When Sc3InO6 (space group Pc) is calculated with SCAN, the energy relative to the composition-weighted average of In2O3 and Sc2O3 in their Pbcn forms is 9.967 meV per atom.

When ScInO3 (space group Pna21) is calculated with DFT (r2SCAN), the energy relative to the composition-weighted average of In2O3 and Sc2O3 in their Pbcn forms is 15.19 meV per atom.